First-principles data

Task: estimate the DFT-r2SCAN result for TiWN (P3m1).
Answer: D(E) averaged from about 0.4 eV below to about 0.4 eV above E_F 0.412 states/eV per atom

Task: estimate the HSE06@PBE result for a free-standing 2D crystal of Sn4Se3S5 (Cm, monoclinic) (2 layers) (remark: doubtful).
Answer: IP 6.75 eV

Q: What does DFT-r2SCAN give for a free-standing 2D crystal of GaB3N3As (Cm, monoclinic) (2 layers) (remark: doubtful)?
A: The work function is 2.64 eV.

Q: What does DFT (LDA) give for a free-standing 2D crystal of W3MoS8 (Cm, monoclinic) (2 layers) (remark: doubtful)?
A: The IP is 5.47 eV.

Task: estimate the DFT-PBEsol result for the (110) surface of Rb2BrI (P4/mmm) (17.7 Å film).
Answer: electron affinity 1.75 eV

Q: What does vdW-DF give for 1T-TiSe2 (P-3m1)?
A: The D(E) averaged from about 0.4 eV below to about 0.4 eV above E_F is 0.299 states/eV per atom.

Task: estimate the DFT-PBE result for MgCdZnTe3 (P3m1).
Answer: V/N 33.4 Å^3/atom

Q: What does DFT-PBEsol give for a N dopant on an O site (next to 1 Hf, 1 Ti and 1 V) in Hf2TiVO8 (Cm, monoclinic) (12.5% N)?
A: The theoretical largest E_g near the Fermi energy is 1.704 eV and the theoretical energy gap between occupied and unoccupied states is 1.704 eV.

Task: estimate the DFT-r2SCAN result for a (010)-oriented TaW3Ag surface (Cm, monoclinic) (4.6 Å film).
Answer: work function 4.57 eV

Q: What does SevenNet-0 (machine-learned potential) give for Sc5InN6 (C2/m, monoclinic)?
A: The formation energy from the elements is -1.60 eV per atom.

Task: estimate the HSE06@PBE result for a free-standing 2D crystal of HgSbSe3.
Answer: theoretical VBM–CBM gap 1.23 eV

Task: estimate the MACE-MPA-0 (machine-learned potential) result for YTi2S4I (P4/mmm, tetragonal) (remark: doubtful: it relaxed to a cell whose proportions differ from the given one's by over 8%).
Answer: B_0 57 GPa

Q: What does AM05 give for YScN2 (P4/mmm, tetragonal) (remark: doubtful: it includes the strain energy of another functional's geometry)?
A: The energy relative to the composition-weighted average of ScN and YN in their Fm-3m forms is 91.54 meV per atom.

Q: What does DFT-r2SCAN give for the neutral P vacancy (site 4 of 4) in Ga5P4As (Cm, monoclinic) (30-atom cell, from the pure elements) (remark: doubtful: it includes the strain energy of another functional's geometry)?
A: The defect formation enthalpy ΔH_f is 3.84 eV.

Q: What does DFT-r2SCAN give for NbWSSe3 (P3m1, trigonal) (remark: doubtful)?
A: The D(E) averaged from about 0.4 eV below to about 0.4 eV above E_F is 0.390 states/eV per atom.

Q: What does PET-OMat-S (machine-learned potential) give for B2NP (R3m, rhombohedral)?
A: The B_0 is 216 GPa.

Task: estimate the DFT-PBE result for a (001)-oriented BaSiN2 surface (Cmce, orthorhombic) (11.5 Å film).
Answer: electron affinity 1.25 eV

Task: estimate the r2SCAN+D3(BJ) result for greenockite (CdS).
Answer: theoretical largest E_g near the Fermi energy 1.698 eV and theoretical energy gap between occupied and unoccupied states 1.698 eV
Measurements on CdS (P63mc) find a band gap of 2.53 eV (wurtzite, 300 K).

Q: What does DFT-PBEsol give for smithsonite (ZnCO3)?
A: The direction-averaged hole mass m_h (harmonic mean) is 1.660 m_0.

Task: estimate the PET-OMat-S (machine-learned potential) result for MgZn4Te5 (R3m, rhombohedral).
Answer: lowest optical-branch frequency at the BZ center (negative for an imaginary mode) 24.54 1/cm

Q: What does DFT-PBEsol give for Ti substituting for In (site 1 of 2) in LiCuIn2Se4 (I-4) (12.5% Ti)?
A: The a-axis length is 5.810 Å, the lattice parameter c is 11.71 Å, the average bond length at the dopant site (4 nearest neighbors) is 2.460 Å and the relative change in volume per atom is -0.806 %.

Task: estimate the DFT-PBE result for a (001)-oriented baddeleyite-type HfO2 surface (10.5 Å film).
Answer: IP 7.16 eV

Q: What does DFT-PBEsol give for a (11-20)-oriented HfZrC2 surface (R-3m, rhombohedral) (6.6 Å film)?
A: The surface formation energy is 3.62 J/m2.

Task: estimate the DFT (LDA) result for a sheet of WMoS2Se2 (Cm) (1 layer).
Answer: direction-averaged hole mass m_h (harmonic mean) 0.476 m_0